Simulation summary

At the B1WC level, Ag4Hg2Sn2Se7S in Pm (remark: doubtful: it includes the strain energy of another functional's geometry) shows a ΔH_mix relative to Ag2HgSnSe4 (Pmn21) and Ag2HgSnS4 (Pmn21) of 1.382 meV per atom.